VW8 (space group I4/mmm) by PBEsol -> atomic volume 15 A^3/atom
MgGe3S2Se2 (space group R-3m, rhombohedral) by PBEsol -> atomic volume 20 A^3/atom